DFT results

At the r²SCAN level, CaRh<sub>4</sub>Sb<sub>2</sub> (space group P4<sub>2</sub>/mnm) shows an electric field gradient (EFG) V<sub>zz</sub> at calcium nuclei of -1.51 ×10²¹ V/m², a quadrupole asymmetry parameter for calcium of 0.63, a magnitude of e²qQ/h at the Ca site of 1.49 MHz, a Ca NQR frequency ν<sub>NQR</sub> (highest line) of 0.306 MHz, an electric field gradient (EFG) V<sub>zz</sub> at rhodium nuclei of -3.24 ×10²¹ V/m² and a quadrupole asymmetry parameter for rhodium of 0.94. According to r²SCAN, Sr<sub>2</sub>Cd(BO<sub>3</sub>)<sub>2</sub> (space group C2/m) has an electric field gradient (EFG) V<sub>zz</sub> at strontium nuclei of 3.06 ×10²¹ V/m², a quadrupole asymmetry parameter for strontium of 0.00, a magnitude of e²qQ/h at the Sr site of 22.6 MHz, a Sr NQR frequency ν<sub>NQR</sub> (highest line) of 3.77 MHz, an electric field gradient (EFG) V<sub>zz</sub> at cadmium nuclei of 8.42 ×10²¹ V/m² and a quadrupole asymmetry parameter for cadmium of 0.96.